Within PET-OMat-S (machine-learned potential), NbWMoCo5 in No. 38 (remark: without LO-TO splitting) is found to have a highest-frequency Γ mode without LO–TO splitting of 271 1/cm.